formula, symmetry, case, method, remark, result
InN, #186, "wurtzite-type, stretched along [2-1-10] with transverse and shear stresses relaxed to zero", RPBE, -, true tensile stress (at 15% tensile strain) 16.1 GPa; true tensile stress (at 17.5% tensile strain) 17.6 GPa; true tensile stress (at 20% tensile strain) 18.6 GPa; true tensile stress (at 22.5% tensile strain) 18.9 GPa; true tensile stress (at 23.8% tensile strain) 18.8 GPa
TiO2, #136, "rutile type, tensile loading in the [001] direction, transverse and shear stresses relaxed", PBEsol, past the first instability in r2SCAN, true tensile stress (at 1% tensile strain) 3.78 GPa; true tensile stress (at 2.5% tensile strain) 8.95 GPa; true tensile stress (at 5% tensile strain) 16.5 GPa; true tensile stress (at 7.5% tensile strain) 22.8 GPa; true tensile stress (at 10% tensile strain) 28.2 GPa; true tensile stress (at 12.5% tensile strain) 32.7 GPa
SiO2, P41212, "α-cristobalite structure, in tension along [110], other stresses relaxed", r2SCAN, past the first instability in r2SCAN, true tensile stress (at 7.5% tensile strain) 4.61 GPa; true tensile stress (at 10% tensile strain) 6.21 GPa; true tensile stress (at 12.5% tensile strain) 7.92 GPa; true tensile stress (at 13.1% tensile strain) 8.20 GPa; true tensile stress (at 13.8% tensile strain) 8.54 GPa; true tensile stress (at 14.4% tensile strain) 9.16 GPa
Pd2Al3, #164, "D5₁₃ structure, uniaxial tension along [10-10], all other stress components relaxed", r2SCAN, -, true tensile stress (at 1% tensile strain) 1.82 GPa; true tensile stress (at 2.5% tensile strain) 4.28 GPa; true tensile stress (at 5% tensile strain) 7.67 GPa; true tensile stress (at 7.5% tensile strain) 10.5 GPa; true tensile stress (at 10% tensile strain) 12.5 GPa; true tensile stress (at 12.5% tensile strain) 14.0 GPa
RuSi, Pm-3m, "in uniaxial strain normal to (100), lateral lattice held", PBEsol, past the first instability in r2SCAN, true tensile stress (at 30% tensile strain) 46.7 GPa; true tensile stress (at 33% tensile strain) 47.6 GPa; true tensile stress (at 36% tensile strain) 48.3 GPa; true tensile stress (at 39% tensile strain) 48.8 GPa; true tensile stress (at 42% tensile strain) 48.8 GPa; true tensile stress (at 45% tensile strain) 48.6 GPa
FeAl, #221, under [111] uniaxial tensile stress, RPBE, past the first instability in r2SCAN, true tensile stress (at 32.5% tensile strain) 25.3 GPa
TiAl, #123, "L1₀, uniaxial tension along [101], other stresses relaxed", PBEsol, -, true tensile stress (at 1% tensile strain) 1.85 GPa; true tensile stress (at 2.5% tensile strain) 4.16 GPa; true tensile stress (at 5% tensile strain) 7.44 GPa; true tensile stress (at 7.5% tensile strain) 10.0 GPa; true tensile stress (at 10% tensile strain) 11.9 GPa; true tensile stress (at 12.5% tensile strain) 13.0 GPa
ZnO, P63mc, "wurtzite structure, in tension along [2-1-13], other stresses relaxed", r2SCAN, -, true tensile stress (at 20.6% tensile strain) 18.9 GPa